| crystal | symmetry | case | theory | remark | hole conductivity effective mass (directional harmonic mean) [mₑ] |
|---|---|---|---|---|---|
| C2I4O2Pt2 | C2/c | +1.6% biaxial strain in the (010) plane | HSE06+D3(BJ) | doubtful | 1.731 |
| CaZnO₂ | Pmmn, orthorhombic | +2.4% (001) biaxial strain | GGA-PBEsol | doubtful | 0.846 |
| Cu₄Zn₂SiGeS₈ | Amm2, orthorhombic | - | GGA-PBEsol | - | 0.371 |
| C₇H₁₀Se₅ | P1, triclinic | - | r²SCAN | - | 2.089 |
| C₁₄H₂₄Ge₂ | C2/m, monoclinic | - | mTASK | doubtful | 3.678 |
| C₂H₉N₄O₄P | Cc, monoclinic | - | HSE06+D3(BJ) | doubtful | 4.993 |
| GeSb4S7 | P-3m1 | +0.75% biaxial strain in the (0001) plane | GLLB-SC | doubtful | 0.603 |
| C16H14IN3S2 | P1 | at 3 GPa | r2SCAN+D3(BJ)-ATM | - | 7.087 |